r²SCAN ΔSCF on r²SCAN+rVV10 geometries predicts that a C atom (in C7H17HfN2O2; bonded to 3 H and N; one of 2 alike) of the adsorbed product of the step O-Hf(NEtMe)3* + HCOOH → O-Hf(NEtMe)2(O2CH)* + HNEtMe (earlier: Hf(NEtMe)4 binds at O-H and loses NEtMe as HNEtMe) on α-cristobalite SiO$_2$(101) with 4.9 Q³ silanols/nm² (adsorbate coverage of 0.61 per nm²) (remark: its lab check passed, but had no case like this; the product may have lower forms) has a C 1s core-level binding energy (CLBE, from the surface's pre-adsorption vacuum level, aligned to one measured peak) of 290.80 eV.
PBEsol ΔSCF on r²SCAN+rVV10 geometries gives a C atom (in C8H20N2OTa; bonded to N and 3 C) of the adsorbed product of the step O-Ta(NtBu)(NEt2)2* + H2O → O-Ta(NtBu)(NEt2)(OH)* + HNEt2 (earlier: Ta(NtBu)(NEt2)3 binds at O-H and loses NEt2 as HNEt2) on hydroxylated monoclinic HfO$_2$ (-111) facet with 2.3 terminal OH and 2.3 μ-OH groups per nm² (adsorbate coverage of 0.76 per nm²) (remark: its lab check passed, but had no case like this; the product may have lower forms) a C 1s core-level binding energy (CLBE, from the surface's pre-adsorption vacuum level, aligned to one measured peak) of 290.71 eV.